DFT results

| crystal | symmetry | functional | volume [Å³ per atom] |
|---|---|---|---|
| CuNiSi₂ | Cmcm | r2SCAN meta-GGA | 12.7 |
| Sn₂HgCu₂O₄ | Cm | r2SCAN+rVV10 | 13.4 |